DFT results

DFT (r2SCAN) run on Co2InTi3 in P4/mmm finished: maximum sphere-projected spin moment = 1.31 μ_B
DFT (r2SCAN) run on Al3MoTi6 in P21/m finished: maximum sphere-projected spin moment = 1.03 μ_B